hybrid DFT (HSE06) run on V_Ge near the SiO2/Si0.75Ge0.25(001) interface with Si0.75Ge0.25 coherently strained to Si, 7.7 Å from interface 1 on the Si0.75Ge0.25 side, at a site with 1 Ge and 3 Si nearest neighbours (remark: one site in one model; not converged with the cell's size; this method missed its lab check; includes rebonding) finished: defect transition level above the valence band of Si0.75Ge0.25 for charge -1 → -2, without lattice relaxation after the transition = 0.98 eV, E_rel (q: -1 → -2, after the vertical transition) = 0.33 eV, defect transition level above the valence band of Si0.75Ge0.25 for charge -2 → -1, without lattice relaxation after the transition = 0.46 eV, E_rel (q: -2 → -1, after the vertical transition) = 0.18 eV, configuration-coordinate difference ΔQ between the -1 and -2 charge states = 3.5 amu^½ Å